r2SCAN gives Ca2 Cu2 In1 (Immm) an ω_p of 4.18 eV, a square root of the mean-square Fermi velocity of 6.34 ×10⁵ m/s, a product of resistivity and mean free path of 19.8 ×10⁻¹⁶ Ω m², a smallest principal plasma frequency of 2.87 eV, a ħω_p (max) of 5.31 eV and a ρλ along the most favorable axis of 13.8 ×10⁻¹⁶ Ω m². r2SCAN predicts that Ba3Eu2Si2N6 (C2/c) has a hole mass along the a-axis of 3.6 m₀ and a hole eff. mass (b direction) of 13 m₀. r²SCAN+rVV10 predicts that Cs2Cd2AsP (P4mm) has an occupation n_4p per As atom of 4.7, an occupied As 4p band centre relative to the VBM of -1.82 eV, an occupation n_3p per P atom of 4.7 and an occupied P 3p band centre relative to the VBM of -1.89 eV. r²SCAN+rVV10 predicts that C5H4O2N2 (P2_1/m) has an electron effective mass of 3.50 m₀. r2SCAN gives In1 La1 Ni1 (P-62m) an average volume per atom of 22.4 Å3/atom. r²SCAN+rVV10 gives C12H7Cl4NO2S (P-1) a mean atoms-in-molecules (AIM) charge on C of 0.06 e, a mean atoms-in-molecules (AIM) charge on H of 0.17 e, a mean atoms-in-molecules (AIM) charge on O of -1.38 e, a mean atoms-in-molecules (AIM) charge on N of -1.50 e, a mean atoms-in-molecules (AIM) charge on S of 3.22 e and a mean atoms-in-molecules (AIM) charge on Cl of -0.23 e. r²SCAN+rVV10 gives Cl8 Cs2 Sr3 (C2/m) a shortest Sr–Cl bond length of 2.85 Å and a shortest Cs–Cl bond length of 3.39 Å. r2SCAN gives In2 Mg1 Sr1 Zn2 (P-3m1) an ω_p of 4.81 eV, a square root of the mean-square Fermi velocity of 8.09 ×10⁵ m/s, a product of resistivity and mean free path of 18.2 ×10⁻¹⁶ Ω m², a smallest principal plasma frequency of 4.45 eV, a ħω_p (max) of 4.98 eV and a ρλ along the most favorable axis of 17.1 ×10⁻¹⁶ Ω m².